Relaxed structures from a DFT study of interstitial Cu at the Al core of the 30° Shockley partial in AlAs (F-43m)

They can include metastable forms and reference structures, such as a clean host or a free molecule. Learned potentials proposed many of the starting structures, and made any amorphous part.

The defect in the perfect supercell (Al288As288Cu, charge -3), relaxed in r2SCAN:
577
Lattice="20.8685 -19.675 0 20.8685 19.675 0 0 0 16.0646" pbc="T T T"
As 20.871 -17.212 0
Al 23.191 -16.392 0
As 16.232 -13.934 0
As 23.194 -13.933 0.001
Al 18.552 -13.116 0.001
As 11.594 -10.656 -0.001
As 18.553 -10.657 0.001
Al 13.914 -9.838 0.001
Al 20.874 -9.84 0
As 13.912 -7.379 0.001
As 20.867 -7.379 0.001
As 27.8 -7.389 0.01
Al 9.274 -6.558 0
Al 16.231 -6.561 0.001
Al 23.188 -6.561 0
Al 30.093 -6.527 0.012
As 9.273 -4.1 0
As 16.231 -4.102 0.001
As 23.188 -4.1 0
As 30.136 -4.072 0.011
Al 4.634 -3.28 -0.001
Al 11.592 -3.282 0.001
Al 18.55 -3.282 0.001
Al 25.509 -3.28 0
Al 32.455 -3.262 0.003
As 4.632 -0.822 0
As 11.591 -0.824 0.002
As 18.55 -0.823 0
As 25.505 -0.818 -0.001
As 32.458 -0.804 0.001
Al 0.001 0.003 -0.001
Al 6.95 -0.004 0
Al 13.912 -0.003 0.001
Al 20.868 -0.001 -0.001
Al 34.781 0.006 -0.001
As 6.949 2.452 0.002
As 13.909 2.453 -0.001
As 34.781 2.465 -0.001
Al 9.265 3.273 -0.001
Al 16.227 3.274 0.003
Al 37.1 3.281 -0.002
As 16.224 5.732 0.001
Al 11.569 6.509 0.032
As 18.555 9.019 0.002
Al 20.869 9.838 0
As 13.919 12.318 0.024
As 27.823 12.298 -0.001
Al 16.23 13.124 0.009
As 23.184 15.576 -0.002
As 11.566 8.936 0.108
Al 13.865 9.777 0.07
Al 19.709 -16.395 2.008
As 19.712 -13.936 2.008
As 26.664 -13.936 2.009
Al 15.072 -13.115 2.009
Al 22.031 -13.116 2.007
As 15.072 -10.657 2.008
As 22.037 -10.657 2.007
As 28.954 -10.658 2.012
Al 31.269 -9.859 2.046
Al 10.434 -9.836 2.008
Al 17.391 -9.839 2.007
Al 24.361 -9.839 1.998
As 10.433 -7.378 2.008
As 17.389 -7.381 2.009
As 24.337 -7.379 2.012
As 31.283 -7.388 1.998
Al 12.751 -6.56 2.008
Al 19.708 -6.56 2.009
Al 26.654 -6.564 2.011
Al 33.598 -6.558 2.014
As 5.794 -4.098 2.007
As 12.752 -4.102 2.009
As 19.709 -4.102 2.008
As 26.663 -4.099 2.009
As 33.611 -4.097 2.005
Al 8.112 -3.279 2.008
Al 15.071 -3.282 2.01
Al 22.027 -3.28 2.007
Al 28.978 -3.263 2.014
Al 35.933 -3.285 2.003
As 1.157 -0.819 2.008
As 8.113 -0.822 2.009
As 15.071 -0.825 2.009
As 22.027 -0.821 2.007
As 28.977 -0.805 2.01
As 35.937 -0.822 2.005
Al 3.475 0.001 2.009
Al 10.432 0 2.011
Al 17.389 -0.005 2.008
Al 24.344 0.001 2.006
Al 31.298 0.009 2.009
Al 38.255 -0.001 2.005
As 3.477 2.459 2.009
As 10.433 2.456 2.008
As 17.39 2.453 2.009
As 24.345 2.46 2.005
As 31.3 2.468 2.007
As 38.258 2.46 2.007
Al 5.795 3.282 2.01
Al 12.758 3.263 2.016
Al 19.706 3.279 2.008
Al 26.662 3.283 2.005
Al 33.619 3.282 2.006
As 12.763 5.712 2.023
As 19.706 5.738 2.004
As 26.663 5.742 2.005
As 33.621 5.741 2.007
Al 15.074 6.544 2.019
Al 8.117 6.561 2.006
Al 22.023 6.559 2.004
Al 28.981 6.561 2.005
As 15.1 9.001 2.04
As 22.031 9.018 2.006
As 28.984 9.02 2.005
Al 17.405 9.837 2.013
Al 24.346 9.839 2.006
As 17.395 12.294 2.008
As 24.344 12.298 2.005
Al 19.709 13.114 2.008
Al 26.662 13.119 2.006
As 19.707 15.575 2.005
Al 22.023 16.397 2.006
As 20.867 -17.217 4.016
Al 23.186 -16.396 4.017
As 16.231 -13.937 4.016
As 23.185 -13.937 4.018
Al 18.551 -13.119 4.016
Al 25.506 -13.119 4.017
As 11.594 -10.656 4.015
As 18.551 -10.659 4.016
As 25.495 -10.659 4.021
Al 13.913 -9.839 4.016
Al 20.872 -9.84 4.014
Al 27.813 -9.838 4.018
As 13.911 -7.38 4.017
As 20.864 -7.381 4.018
As 27.817 -7.377 4.018
Al 9.273 -6.559 4.015
Al 16.231 -6.562 4.018
Al 23.183 -6.56 4.019
Al 30.138 -6.563 4.01
As 9.273 -4.099 4.016
As 16.232 -4.104 4.016
As 23.184 -4.099 4.017
As 30.137 -4.099 4.016
As 37.094 -4.102 4.012
Al 4.635 -3.279 4.016
Al 11.594 -3.281 4.018
Al 18.551 -3.284 4.017
Al 25.504 -3.28 4.015
Al 32.456 -3.277 4.013
As 4.636 -0.819 4.016
As 11.593 -0.823 4.017
As 18.55 -0.825 4.016
As 25.503 -0.818 4.015
As 32.458 -0.816 4.015
As 39.414 -0.822 4.014
Al 6.956 0.002 4.017
Al 13.914 -0.012 4.02
Al 20.868 -0.002 4.015
Al 27.821 0.008 4.018
Al 34.778 -0.002 4.013
As 13.917 2.444 4.023
As 6.955 2.46 4.017
As 20.868 2.457 4.014
As 27.82 2.467 4.015
As 34.779 2.46 4.014
Al 9.276 3.279 4.017
Al 16.234 3.269 4.02
Al 23.187 3.279 4.013
Al 30.14 3.284 4.014
Al 37.099 3.278 4.016
As 9.275 5.738 4.017
As 16.238 5.726 4.022
As 23.186 5.739 4.012
As 30.142 5.744 4.014
Al 11.596 6.556 4.016
Al 18.552 6.554 4.017
Al 25.504 6.56 4.012
Al 32.462 6.56 4.016
As 11.595 9.015 4.032
As 18.56 9.014 4.02
As 25.509 9.02 4.012
Al 13.912 9.831 4.025
Al 20.874 9.837 4.016
Al 27.826 9.84 4.014
As 13.903 12.292 4.014
As 20.87 12.297 4.016
As 27.823 12.299 4.014
Al 16.223 13.112 4.01
Al 23.187 13.117 4.015
As 23.184 15.577 4.015
Al 18.544 16.392 4.012
Al 20.865 19.673 4.016
Al 19.706 -16.397 6.024
As 19.707 -13.938 6.025
As 26.665 -13.936 6.026
Al 15.071 -13.118 6.023
Al 22.026 -13.118 6.026
As 15.073 -10.658 6.025
As 22.021 -10.659 6.026
As 28.979 -10.654 6.026
Al 10.434 -9.837 6.023
Al 17.393 -9.84 6.026
Al 24.337 -9.838 6.026
As 10.433 -7.378 6.024
As 17.388 -7.381 6.026
As 24.341 -7.378 6.026
As 31.293 -7.376 6.023
Al 12.752 -6.559 6.026
Al 19.705 -6.562 6.026
Al 26.661 -6.558 6.025
Al 33.614 -6.565 6.023
As 5.796 -4.098 6.023
As 12.752 -4.102 6.025
As 19.708 -4.103 6.026
As 26.66 -4.097 6.024
As 33.614 -4.101 6.021
Al 8.114 -3.277 6.025
Al 15.072 -3.288 6.025
Al 22.026 -3.28 6.025
Al 28.98 -3.279 6.023
Al 35.932 -3.283 6.021
As 1.157 -0.82 6.023
As 8.114 -0.819 6.025
As 15.075 -0.832 6.026
As 22.026 -0.821 6.024
As 28.98 -0.817 6.021
As 35.936 -0.822 6.022
Al 3.475 0.001 6.024
Al 10.433 0 6.025
Al 17.392 -0.008 6.026
Al 24.343 0.002 6.023
Al 31.297 0.004 6.021
Al 38.254 -0.002 6.023
As 17.395 2.448 6.025
As 3.477 2.46 6.025
As 10.434 2.458 6.026
As 24.344 2.461 6.022
As 31.3 2.464 6.021
As 38.257 2.458 6.023
Al 5.797 3.281 6.026
Al 12.754 3.276 6.026
Al 19.709 3.276 6.023
Al 26.66 3.287 6.022
Al 33.62 3.281 6.023
As 12.754 5.733 6.025
As 19.714 5.734 6.023
As 26.662 5.745 6.021
As 33.621 5.74 6.022
Al 8.117 6.562 6.026
Al 15.072 6.553 6.023
Al 22.029 6.558 6.022
Al 28.981 6.564 6.022
As 15.077 9.012 6.023
As 22.036 9.017 6.021
As 28.984 9.022 6.022
Al 10.434 9.839 6.024
Al 17.392 9.835 6.023
Al 24.351 9.84 6.021
As 17.384 12.296 6.022
As 24.348 12.298 6.022
Al 19.702 13.115 6.021
Al 26.665 13.118 6.023
As 19.704 15.575 6.022
Al 22.022 16.395 6.023
As 20.866 -17.217 8.032
Al 23.186 -16.397 8.034
As 16.231 -13.937 8.032
As 23.186 -13.938 8.034
Al 18.551 -13.118 8.035
Al 25.507 -13.118 8.036
As 11.594 -10.656 8.031
As 18.552 -10.659 8.036
As 25.495 -10.659 8.031
Al 13.914 -9.838 8.033
Al 20.872 -9.84 8.039
Al 27.812 -9.839 8.034
As 13.911 -7.38 8.033
As 20.863 -7.38 8.034
As 27.818 -7.378 8.031
Al 9.274 -6.558 8.033
Al 16.231 -6.563 8.035
Al 23.182 -6.56 8.033
Al 30.14 -6.56 8.037
As 9.273 -4.099 8.032
As 16.231 -4.104 8.035
As 23.185 -4.099 8.033
As 30.137 -4.098 8.03
As 37.093 -4.101 8.031
Al 4.636 -3.278 8.031
Al 11.592 -3.282 8.033
Al 18.551 -3.284 8.035
Al 25.505 -3.278 8.033
Al 32.455 -3.279 8.03
As 4.636 -0.819 8.032
As 11.593 -0.823 8.034
As 18.551 -0.825 8.034
As 25.502 -0.817 8.03
As 32.458 -0.816 8.028
As 39.415 -0.821 8.031
Al 6.955 0.001 8.033
Al 13.915 -0.01 8.032
Al 20.869 -0.002 8.033
Al 27.82 0.007 8.026
Al 34.779 -0.001 8.031
As 13.917 2.445 8.027
As 6.957 2.46 8.034
As 20.868 2.458 8.033
As 27.821 2.467 8.027
As 34.779 2.46 8.03
Al 9.278 3.281 8.036
Al 16.234 3.269 8.03
Al 23.186 3.279 8.031
Al 30.141 3.285 8.029
Al 37.098 3.277 8.031
As 9.275 5.739 8.034
As 16.237 5.727 8.026
As 23.187 5.739 8.031
As 30.141 5.744 8.029
Al 11.595 6.556 8.035
Al 18.552 6.555 8.029
Al 25.505 6.561 8.031
Al 32.461 6.559 8.03
As 11.596 9.016 8.017
As 18.562 9.014 8.024
As 25.508 9.021 8.03
Al 13.914 9.834 8.022
Al 20.875 9.837 8.027
Al 27.825 9.839 8.03
As 13.904 12.293 8.031
As 20.87 12.298 8.027
As 27.824 12.299 8.032
Al 16.223 13.111 8.034
Al 23.187 13.117 8.029
As 23.186 15.577 8.03
Al 18.544 16.393 8.032
Al 20.865 19.673 8.031
Al 19.709 -16.395 10.042
As 19.712 -13.936 10.042
As 26.664 -13.936 10.043
Al 15.072 -13.115 10.041
Al 22.032 -13.116 10.044
As 15.072 -10.657 10.041
As 22.037 -10.657 10.046
As 28.955 -10.657 10.04
Al 31.269 -9.858 10.004
Al 10.434 -9.836 10.04
Al 17.391 -9.839 10.042
As 10.433 -7.378 10.04
As 17.39 -7.381 10.043
As 24.337 -7.379 10.04
As 31.283 -7.387 10.048
Al 12.751 -6.56 10.041
Al 19.708 -6.56 10.044
Al 26.655 -6.563 10.039
Al 33.599 -6.558 10.029
As 5.794 -4.098 10.04
As 12.752 -4.101 10.041
As 19.709 -4.102 10.043
As 26.663 -4.099 10.038
As 33.611 -4.096 10.037
Al 8.112 -3.279 10.04
Al 15.071 -3.282 10.043
Al 22.027 -3.28 10.042
Al 28.977 -3.262 10.03
Al 35.932 -3.284 10.042
As 1.158 -0.819 10.039
As 8.114 -0.821 10.041
As 15.071 -0.824 10.043
As 22.027 -0.821 10.041
As 28.977 -0.805 10.032
As 35.937 -0.821 10.038
Al 3.475 0.001 10.041
Al 10.432 0.001 10.042
Al 17.389 -0.004 10.041
Al 24.345 0.001 10.04
Al 31.298 0.01 10.035
Al 38.255 0 10.038
As 3.477 2.459 10.041
As 10.433 2.457 10.044
As 17.391 2.454 10.041
As 24.345 2.461 10.039
As 31.3 2.468 10.035
As 38.258 2.46 10.039
Al 5.795 3.283 10.042
Al 12.758 3.264 10.034
Al 19.706 3.28 10.041
Al 26.662 3.284 10.038
Al 33.619 3.283 10.037
As 12.764 5.714 10.028
As 19.706 5.738 10.041
As 26.663 5.742 10.038
As 33.621 5.742 10.038
Al 15.075 6.546 10.031
Al 8.117 6.561 10.045
Al 22.024 6.56 10.038
Al 28.981 6.562 10.038
As 15.102 9.004 10.006
As 22.032 9.018 10.037
As 28.984 9.02 10.039
Al 17.407 9.838 10.029
Al 24.346 9.84 10.038
As 17.397 12.295 10.035
As 24.344 12.299 10.039
Al 19.709 13.115 10.037
Al 26.662 13.119 10.039
As 19.707 15.576 10.038
Al 22.024 16.397 10.038
Al 24.363 -9.84 10.055
As 11.565 8.937 11.941
As 20.872 -17.212 12.049
As 16.233 -13.934 12.048
Al 18.552 -13.117 12.049
As 11.594 -10.656 12.048
Al 13.913 -9.839 12.048
As 13.911 -7.379 12.049
As 27.8 -7.388 12.04
Al 9.273 -6.559 12.048
Al 30.093 -6.528 12.035
As 9.273 -4.1 12.049
As 23.187 -4.099 12.049
As 30.136 -4.071 12.033
As 37.103 -4.09 12.048
Al 4.633 -3.28 12.048
Al 11.593 -3.28 12.05
Al 25.508 -3.281 12.048
Al 32.456 -3.26 12.04
As 4.633 -0.822 12.049
As 11.592 -0.823 12.049
As 25.505 -0.819 12.047
As 32.458 -0.803 12.041
As 39.42 -0.814 12.046
Al 0.001 0.004 12.048
Al 20.868 -0.001 12.049
Al 27.824 0.005 12.046
Al 34.779 0.005 12.045
As 6.948 2.452 12.05
As 20.867 2.459 12.048
As 27.822 2.465 12.046
As 34.781 2.465 12.045
Al 16.228 3.276 12.047
Al 23.186 3.28 12.047
Al 30.141 3.282 12.045
Al 37.101 3.282 12.048
As 16.225 5.733 12.046
As 23.184 5.74 12.047
As 30.142 5.743 12.046
Al 11.57 6.512 12.019
Al 18.541 6.56 12.049
Al 25.503 6.56 12.046
Al 32.462 6.56 12.047
As 18.556 9.02 12.042
As 25.506 9.02 12.046
Al 13.863 9.773 11.977
Al 20.87 9.839 12.043
Al 27.825 9.839 12.047
As 13.919 12.317 12.021
As 20.866 12.298 12.048
As 27.822 12.298 12.047
Al 16.232 13.126 12.034
Al 23.183 13.117 12.048
As 23.183 15.577 12.046
Al 18.55 16.4 12.048
Al 23.192 -16.391 12.05
As 23.194 -13.933 12.051
Al 25.515 -13.109 12.058
As 18.553 -10.657 12.05
As 25.537 -10.652 12.06
Al 27.882 -9.854 12.111
Al 20.874 -9.839 12.052
As 20.868 -7.38 12.051
Al 16.231 -6.56 12.051
Al 23.189 -6.561 12.052
As 16.231 -4.102 12.05
Al 18.55 -3.282 12.05
As 18.549 -0.822 12.05
Al 6.952 -0.003 12.05
Al 13.911 -0.004 12.051
As 13.909 2.453 12.052
Al 9.264 3.272 12.053
As 9.251 5.722 12.057
Al 19.712 -16.391 14.056
As 19.713 -13.933 14.057
As 26.691 -13.917 14.059
Al 15.072 -13.116 14.055
Al 22.032 -13.114 14.059
As 15.073 -10.657 14.057
As 22.035 -10.656 14.058
As 29.19 -10.584 14.059
Al 10.433 -9.837 14.055
Al 17.392 -9.838 14.059
Al 24.36 -9.842 14.059
As 10.433 -7.378 14.056
As 17.39 -7.38 14.058
As 24.346 -7.379 14.058
As 31.211 -7.273 14.055
Al 12.752 -6.558 14.058
Al 19.709 -6.56 14.058
Al 26.669 -6.56 14.057
Al 33.53 -6.494 14.057
As 5.794 -4.1 14.056
As 12.752 -4.101 14.058
As 19.709 -4.101 14.058
As 26.665 -4.098 14.056
As 33.627 -4.044 14.053
Al 8.113 -3.279 14.057
Al 15.07 -3.283 14.057
Al 22.028 -3.28 14.058
Al 28.983 -3.275 14.055
Al 35.95 -3.26 14.052
As 1.16 -0.817 14.055
As 8.113 -0.823 14.058
As 15.071 -0.825 14.058
As 22.027 -0.82 14.056
As 28.981 -0.813 14.054
As 35.944 -0.803 14.054
Al 3.478 0.007 14.057
Al 10.431 -0.003 14.057
Al 17.388 0 14.059
Al 24.345 0.001 14.055
Al 31.299 0.008 14.053
Al 38.262 0.009 14.056
As 3.485 2.467 14.058
As 10.431 2.452 14.058
As 17.387 2.458 14.057
As 24.345 2.461 14.055
As 31.301 2.467 14.053
As 38.263 2.467 14.055
Al 5.805 3.297 14.058
Al 12.746 3.282 14.059
Al 19.704 3.28 14.055
Al 26.662 3.283 14.054
Al 33.621 3.283 14.055
As 12.731 5.738 14.057
As 19.704 5.739 14.055
As 26.663 5.742 14.053
As 33.622 5.742 14.055
Al 15.056 6.541 14.055
Al 8.136 6.641 14.06
Al 22.022 6.561 14.055
Al 28.982 6.562 14.055
As 15.094 8.993 14.055
As 22.027 9.02 14.054
As 28.983 9.02 14.054
Al 17.395 9.827 14.055
Al 24.344 9.839 14.054
Al 10.881 9.996 14.056
Cu 13.296 10.855 14.055
As 17.376 12.293 14.054
As 24.344 12.298 14.054
Al 19.694 13.114 14.053
Al 26.661 13.117 14.055
As 19.708 15.575 14.054
Al 22.024 16.397 14.055
Al 27.88 -9.856 16.006
Al 25.516 -13.108 16.059
As 25.535 -10.651 16.058
As 37.102 -4.09 16.059
As 39.421 -0.814 16.063
Al 27.823 0.004 16.062
As 20.866 2.459 16.063
As 27.823 2.465 16.062
Al 23.185 3.279 16.062
Al 30.143 3.284 16.063
As 9.251 5.721 16.06
As 23.185 5.739 16.061
As 30.142 5.743 16.062
Al 18.541 6.56 16.061
Al 25.504 6.56 16.062
Al 32.462 6.559 16.062
As 25.505 9.02 16.061
Al 27.823 9.838 16.062
As 20.864 12.298 16.059
Al 23.182 13.117 16.061
Al 18.55 16.401 16.06
